Simulation summary

1. tetragonal SrMg2H6 (strontium magnesium hydride) (P4/mmm, no. 123), at 16 GPa: MACE-MPA-0 (machine-learned potential) minimum optical phonon frequency ω_min at the Γ point (imaginary modes negative) -314.2 1/cm